## VAg2 (#63)
BEEF-vdW results
remark: doubtful: it includes the strain energy of another functional's geometry
formation enthalpy: 0.43 eV atom⁻¹